Simulation summary

When Br1 Cl1 La2 O8 Sb4 in #139 is calculated with TM (remark: doubtful: it includes the strain energy of another functional's geometry), the mixing energy relative to LaSb2O4Cl and LaSb2O4Br in the P4/mmm structure is 1.594 meV per atom.